## amorphous SiO2 with 4.1 Si-CH3 per nm², C atom (in a molecule with no bond to the surface; bonded to 2 H, O and C; one of 3 alike) of intact adsorbed (3-aminopropyl)triethoxysilane, coverage 0.69 per nm²
r2SCAN on r2SCAN+rVV10 geometries results
remark: one small patch, and a learned potential made the glass
C Bader charge (ground state): 0.52 e
final-state partial charge on C from Bader analysis, including the charge of the core hole: -0.55 e
screening electrons gained by the adsorbate with the core hole (Bader count, which overstates charge transfer): 0.04
range of initial-state C 1s core-level shifts among like atoms (max − min): 0.32 eV